We ran rev-vdW-DF2 on HCOO adsorbed on Rh(111) precovered with 4.0 C per nm² (1.01 nm² cell) and found that its minimum adsorbate–surface O–Rh distance is 2.09 Å, its length of the O–C bond in the adsorbed state is 1.27 Å and its length of the C–H bond in the adsorbed state is 1.11 Å.